With r2SCAN, we obtain for In4SnBi (Pmma) a permittivity at 633 nm (ε1) of -31 and a permittivity at 633 nm (ε2) of 28.

Calculations on Sr2Mg2Ag15 (R-3m) with r2SCAN yield a permittivity at 633 nm (ε1) of -17 and a permittivity at 633 nm (ε2) of 4.4.

With r2SCAN, we obtain for Sc2Zr3NbN6 (C2/m) a permittivity at 633 nm (ε1) of -12 and a permittivity at 633 nm (ε2) of 4.3.

With r2SCAN, we obtain for BaAu9Zn3 (C2/m) a permittivity at 633 nm (ε1) of -17 and a permittivity at 633 nm (ε2) of 16.